First-principles data

MgReC2 (P63/mmc) | r²SCAN | density 9.33 g/cm³ | energy above competing phases 326 meV/atom | cohesive energy 5.83 eV/atom | states at Fermi level 0.51 per eV per atom
NiCo2O3 (P-3m1) | r2SCAN+U | density 6.55 g/cm³ | energy above competing phases 3 meV/atom
Ga3O3(BO3) (P63/m) | r²SCAN | density 5.20 g/cm³ | cohesive energy 5.36 eV/atom
CaGdMg2Au4 (P4/mmm) | r²SCAN | density 10.27 g/cm³ | energy above competing phases 30 meV/atom | cohesive energy 3.62 eV/atom | states at Fermi level 0.52 per eV per atom
Li2Hg3S4 (C2/m) | r2SCAN+rVV10 | density 6.62 g/cm³ | energy above competing phases 59 meV/atom | cohesive energy 2.58 eV/atom
YPd2Al3 (P6/mmm) | GGA-PBE | density 5.97 g/cm³ | energy above competing phases -22 meV/atom | cohesive energy 4.51 eV/atom | states at Fermi level 0.41 per eV per atom
CsNiF6 (P-1) | r2SCAN+U | density 3.93 g/cm³
UPd2Al3 (P6/mmm) | r²SCAN | density 8.31 g/cm³ | cohesive energy 4.79 eV/atom | states at Fermi level 0.43 per eV per atom